Simulation summary

triclinic CuV₆O₁₅ [No. 1] was studied in DFT (r2SCAN), where its volume equals 12 Å³ per atom. Bi8In4Nb3ReO28 [P1] was studied in DFT (r2SCAN), where its density equals 7.98 g/cm³, its energy above competing phases equals 22 meV/atom and its cohesive energy equals 4.91 eV/atom. The (0001) surface of hexagonal Ba₂RhZn [No. 194] was studied in r²SCAN+rVV10, where its surface energy equals 0.3 J/m². Within r²SCAN+rVV10, KV5Se8 [Cm] (remark: the magnetic order is undecided) is found to have a net magnetic moment of 0.1 μB per atom.